Computed values

PET-MAD-S 1.6 (machine-learned potential) run on triclinic Ge2BiSbTe5 [P1], P1-ordered, unlike-pair fraction 67% (remark: doubtful: the cells may differ in a second way, such as a distortion that only some of them made, so their differences needn't come from the stated change) finished: energy relative to the Cm order = -2.719 meV/atom
r2SCAN+D3(BJ) run on rhombohedral ordered Sc0.5Al0.5N [R-3m] finished: energy relative to the Cm order = -30.84 meV/atom